Simulation summary

Formula & Case & Functional & Remark & Result \\
\hline
OH-terminated a-Al2O3 (7.2 groups/nm²) following O–H* + Ru(C5H4C2H5)2(g) → O–Ru(C5H4C2H5)* + C5H5C2H5(g) & H2 adsorbed, A = 1.11 nm² per cell & r2SCAN+rVV10 & one patch of a glass that a learned potential made; the adsorbed molecule has a nearly broken bond; the slab has a lower form & closest H···Ru contact, H of the molecule to Ru of the surface 1.68 Å; largest adsorption-induced H–H bond stretch in the molecule 20 %; Q_Bader(adsorbate) -0.05 e \\
amorphous SiO2 with 4.1 OH per nm², carrying the product of O-H* + RuCp2 → O-Ru(C5H5)* + CpH & H2 adsorbed, 1.45 nm² cell & r2SCAN+rVV10 & one patch of a glass that a learned potential made; the precursor's own reaction is doubtful; the slab has a lower form & closest H···Ru contact, H of the molecule to Ru of the surface 1.76 Å; largest adsorption-induced H–H bond stretch in the molecule 13 %; Q_Bader(adsorbate) -0.02 e \\
bare Ru(0001) & tricarbonyl(trimethylenemethane)ruthenium adsorbed on a full inhibitor layer of thiophene (bound by thiophene → C4H4S*; 2.5 per nm²), 1.57 nm² cell & r2SCAN+rVV10 & - & closest H···Ru contact, H of the molecule to Ru of the surface 2.73 Å; h(Ru) of the precursor above the uppermost heavy atom of the unperturbed layer 2.8 Å; Q_Bader(adsorbate) -0.05 e \\